DFT results

According to DFT-HSE06, C7H10FN3O3S [P-1, no. 2] has a calculated least direct gap of 4.89 eV and a calculated band gap with spin-orbit coupling of 4.83 eV.
At the DFT-HSE06 level, rubidium uranium bromide (Rb2UBr6) [Fm-3m, no. 225] shows a calculated least direct gap of 3.08 eV.